First-principles data

Q: What does PBE+D3(BJ) give for an atomically thin sheet of beta-GaS (P63/mmc) (2-layer stack)?
A: The mean electron mass is 0.52 electron masses.

Task: estimate the DFT-PBEsol result for SiGeN2O (Cc).
Answer: mean electron mass 0.42 electron masses

Task: estimate the revPBE+D3(BJ) result for Al2PO5 (P-1).
Answer: mean electron mass 1.65 electron masses

Q: What does DFT-PBEsol give for Hg2AlIn3Se8 (C2)?
A: The mean electron mass is 0.09 electron masses.

Q: What does PBE+D3 give for InGaSSe (R3m)?
A: The mean electron mass is 0.12 electron masses.

Task: estimate the DFT (LDA) result for ZnCdSe2O6 (P21/c) (remark: doubtful).
Answer: mean electron mass 0.56 electron masses

Q: What does PBE+D3(BJ) give for In6TeSe2S3 (Cm)?
A: The mean electron mass is 0.09 electron masses.

Q: What does r²SCAN+D3(BJ) give for Hf2ZrTiS8 (P2/m) (remark: doubtful)?
A: The mean electron mass is 0.77 electron masses.

Q: What does DFT-PBEsol give for YLaGe2O7 (C2)?
A: The mean electron mass is 0.46 electron masses.

Task: estimate the DFT-PBE result for Cu2InAlO4 (C2/m).
Answer: mean electron mass 0.53 electron masses

Task: estimate the DFT (LDA) result for LaYTa2O8 (C2).
Answer: mean electron mass 1.30 electron masses

Q: What does DFT-PBEsol give for Sc3YIn2Al3N9 (P31m)?
A: The mean electron mass is 0.50 electron masses.